We ran HSEsol on MgZnSe2 (space group R-3m, No. 166) (+2% biaxial strain in the (0001) plane, other dimensions held) and found that its calculated lowest direct band-gap energy E_dir is 1.423 eV.